crystal & space group & case & theory & E$_{vac}$ − E$_F$ [eV] \\
\hline
NiCuAl$_3$ & No. 160 & (11$\bar{2}$0) facet, film thickness 8.3 Å & r²SCAN & 4.32 \\